Calculated properties

SnSSe over SnS$_{2}$ (Se, Sn and S planes from the bottom up) at the AbC AcB/AbC BaC midpoint stacking, stacking written from the bottom layer up, anion sites capitalized, lattice mismatch fully accommodated by strain; rev-vdW-DF2 (remark: not checked against measurements; sensitive to the choice of valence shells); ΔE vs. AbC AcB stacking 21.39 meV per unit cell; interlayer separation measured between the facing planes of atoms 3.123 Å
a bilayer of HfSSe (S-Hf-Se from the bottom) on HfSe2 with its upper layer shifted 7/12 of the cell's long diagonal from AbC CbA stacking, sites lettered from the bottom, anions in capitals, strained to a common lattice, AbC AcB is at 1/3; r2SCAN+rVV10 (remark: not checked against measurements); ΔE vs. AbC AcB stacking 6.31 meV per unit cell; interlayer separation measured between the facing planes of atoms 3.193 Å; ΔV (top vacuum − bottom vacuum) -81.6 mV
an antiparallel bilayer of CdI2-type ZnBr2 on ZrS2 in AbC CbA stacking, sites lettered from the bottom, anions in capitals, strained to a common lattice; rev-vdW-DF2 (remark: not checked against measurements; sensitive to the choice of valence shells); ΔE vs. AbC AcB stacking 61.29 meV per unit cell; interlayer separation measured between the facing planes of atoms 3.635 Å
an antiparallel bilayer of CdCl2 in AbC CbA stacking, sites lettered from the bottom, anions in capitals; optB86b-vdW (remark: not checked against measurements); ΔE vs. AbC AcB stacking 63.82 meV per unit cell; interlayer separation measured between the facing planes of atoms 3.591 Å
bilayer of HfSSe (S-Hf-Se from the bottom) in AbC BaC stacking, stacking listed bottom to top, anions in uppercase; r2SCAN+rVV10 (remark: not checked against measurements); ΔE vs. AbC AcB stacking -2.88 meV per unit cell; ΔV (top vacuum − bottom vacuum) -132.2 mV; sheet density of electrons donated by the lower layer to the upper layer 0.80 ×10¹² cm⁻²
MgBr$_{2}$ on HfSe$_{2}$ (antiparallel heterobilayer, AbC BaC stacking), stacking written from the bottom layer up, anion sites capitalized, lattice mismatch fully accommodated by strain; optB86b-vdW (remark: not checked against measurements; sensitive to the choice of valence shells); ΔE vs. AbC AcB stacking 7.82 meV per unit cell; interlayer separation measured between the facing planes of atoms 3.250 Å
a bilayer of ZrSSe (Se-Zr-S from the bottom) on ZrSe2 in AbC CbA stacking, sites lettered from the bottom, anions in capitals, strained to a common lattice; LDA (remark: not checked against measurements; rough, as the gap is nearly or fully closed); ΔE vs. AbC AcB stacking 64.68 meV per unit cell; interlayer separation measured between the facing planes of atoms 3.449 Å; ΔV (top vacuum − bottom vacuum) 92.0 mV
two-layer stack of CdCl$_{2}$ atop SnSe$_{2}$ in antiparallel AbC CbA order, stacking written from the bottom layer up, anion sites capitalized, lattice mismatch fully accommodated by strain; optB86b-vdW (remark: not checked against measurements; sensitive to the choice of valence shells); ΔE vs. AbC AcB stacking 66.16 meV per unit cell; interlayer separation measured between the facing planes of atoms 3.710 Å
PtSSe/PtSe$_{2}$ heterobilayer (PtSSe on top, S-Pt-Se from the bottom) with the top layer slid 5/12 of the long cell diagonal from AbC CbA stacking, strain-matched to a common lattice, stacking letters run upward with anion sites capitalized, AbC AcB falls at 1/3; r2SCAN+rVV10 (remark: not checked against measurements); ΔE vs. AbC AcB stacking 12.95 meV per unit cell; interlayer separation measured between the facing planes of atoms 2.995 Å; ΔV (top vacuum − bottom vacuum) 587.7 mV
ZrSSe over ZrS$_{2}$ (S, Zr and Se planes from the bottom up) at the AbC AcB/AbC BaC midpoint stacking, stacking written from the bottom layer up, anion sites capitalized, lattice mismatch fully accommodated by strain; r2SCAN+rVV10 (remark: not checked against measurements); ΔE vs. AbC AcB stacking 11.65 meV per unit cell; interlayer separation measured between the facing planes of atoms 3.149 Å; ΔV (top vacuum − bottom vacuum) -48.9 mV
a bilayer of SnSSe (S-Sn-Se from the bottom) on ZrS2 in AbC CbA stacking, sites lettered from the bottom, anions in capitals, strained to a common lattice; LDA (remark: not checked against measurements); ΔE vs. AbC AcB stacking 71.03 meV per unit cell; interlayer separation measured between the facing planes of atoms 3.438 Å; ΔV (top vacuum − bottom vacuum) 419.4 mV
bilayer of BiTeI (Te-Bi-I from the bottom) midway between AbC AcB and AbC BaC stacking, stacking listed bottom to top, anions in uppercase; HSE06-D3(BJ) on r2SCAN+rVV10 geometries (remark: not checked against measurements; sensitive to the layer spacing, which this method didn't relax); ΔE vs. AbC AcB stacking 28.90 meV per unit cell